compound  symmetry  system  method  remark  result
V2GeO  Cmmm  -  revTPSS  -  N(E) within ~0.2 eV of E_F 0.655 states/eV per atom
Ge2SbGaTe5  P3m1  +1.6% biaxial strain in the (0001) plane, other dimensions held  r²SCAN  -  N(E) within ~0.2 eV of E_F 0.220 states/eV per atom
La2RuScO6  I4/m  -  GGA-PBEsol  -  N(E) within ~0.2 eV of E_F 0.429 states/eV per atom; spin polarization near the Fermi level -92.89 %; largest on-site spin moment 0.739 μ_B
TaSiC2  P6_3mc  -  GGA-PBEsol  -  N(E) within ~0.2 eV of E_F 0.342 states/eV per atom
Co2PI  P-6m2  -  PBE+D2  -  N(E) within ~0.2 eV of E_F 0.745 states/eV per atom; avg. Fermi velocity v_F 3.102 10⁵ m/s
TaVWN3  Amm2  +2.4% uniaxial strain along [001], other dimensions held  GGA-PBEsol  -  N(E) within ~0.2 eV of E_F 0.422 states/eV per atom; E_strained − E_unstrained 11.05 meV/atom; longitudinal stress in uniaxial tension (+) or compression (−) 14.98 GPa
ZrWSiN  R3m  at 10 GPa  revPBE  -  N(E) within ~0.2 eV of E_F 0.576 states/eV per atom; avg. Fermi velocity v_F 3.794 10⁵ m/s
HgGeO3  R32  -1% biaxial strain in the (0001) plane  PBE+D3(BJ)  doubtful  N(E) within ~0.2 eV of E_F 0.033 states/eV per atom
FeCoNi2B2  Fmm2  -2.4% uniaxial strain along [010]  GGA-PBEsol  -  N(E) within ~0.2 eV of E_F 0.952 states/eV per atom; spin polarization near the Fermi level -35.23 %; largest on-site spin moment 1.601 μ_B; E_strained − E_unstrained 4.355 meV/atom; longitudinal stress in uniaxial tension (+) or compression (−) -7.207 GPa
Hf2ZrTi2N5  Imm2  -  GGA-PBE  -  N(E) within ~0.2 eV of E_F 0.348 states/eV per atom
ordered Na0.5Li0.5Te  P6_3/mmc  +1.5% biaxial strain in the (0001) plane  GGA-PBE  -  N(E) within ~0.2 eV of E_F 0.072 states/eV per atom; E_strained − E_unstrained 2.043 meV/atom; mean in-plane normal stress in the tension-positive convention 0.737 GPa
PtCu5  C2/m  -  DFT-LDA  -  N(E) within ~0.2 eV of E_F 0.318 states/eV per atom
SrZrTe3  P6_3/mmc  -  PW91  doubtful  N(E) within ~0.2 eV of E_F 0.429 states/eV per atom
SrCd2Ge2  I4/mmm  on the lattice of SrZn2Ge2  optB88-vdW  -  N(E) within ~0.2 eV of E_F 0.312 states/eV per atom
TiVP2S6  -  two-dimensional crystal, +1.6% biaxial strain in its plane  DFT-LDA  -  N(E) within ~0.2 eV of E_F 0.316 states/eV per atom; spin polarization near the Fermi level -92.74 %; largest on-site spin moment 1.445 μ_B; E_strained − E_unstrained 3.861 meV/atom; mean normal membrane stress (tension positive) 1.448 N/m
rock salt yttrium antimonide  -  -  PBE+SOC  -  N(E) within ~0.2 eV of E_F 0.147 states/eV per atom
Ni2AlAs  Pmn2_1  +1.6% biaxial strain in the (001) plane, other dimensions held  r²SCAN  -  N(E) within ~0.2 eV of E_F 0.305 states/eV per atom
KNaPbN2  P-4m2  +1.5% uniaxial strain along [110], other dimensions held  GGA-PBE  doubtful  N(E) within ~0.2 eV of E_F 0.170 states/eV per atom
MoGa  P2_13  on the lattice of MoSi  TPSS  -  N(E) within ~0.2 eV of E_F 0.648 states/eV per atom
NbMoCN  P3m1  +2.4% biaxial strain in the (0001) plane  GGA-PBE  -  N(E) within ~0.2 eV of E_F 0.408 states/eV per atom; E_strained − E_unstrained 22.43 meV/atom; mean in-plane normal stress in the tension-positive convention 13.17 GPa
PbHgF3  R3c  -  r²SCAN  -  N(E) within ~0.2 eV of E_F 0.543 states/eV per atom
Pt2MnGa  Fm-3m  on the lattice of Ni2MnGa  GGA-PBEsol  -  N(E) within ~0.2 eV of E_F 0.581 states/eV per atom; avg. Fermi velocity v_F 4.776 10⁵ m/s; spin polarization near the Fermi level -34.49 %; largest on-site spin moment 3.197 μ_B
NbWMoSi6  Imm2  at 8 GPa  GGA-PBEsol  -  N(E) within ~0.2 eV of E_F 0.243 states/eV per atom
LaInSb  I41md  at 0.5 GPa  r²SCAN  -  N(E) within ~0.2 eV of E_F 0.372 states/eV per atom